crystal	symmetry	method	remark	mixing enthalpy with respect to R3m BiSb₃Se₆ and R3m AsSb₃Se₆ [meV per atom]
AsBiSb₆Se₁₂	Pm, No. 6	r²SCAN+D3(BJ)	doubtful: it includes the strain energy of another functional's geometry	-1.961